Computed values

IrAgCu2Al4 (space group P3m1) | MACE-MPA-0 (machine-learned potential) | average volume per atom 15.3 Å^3/atom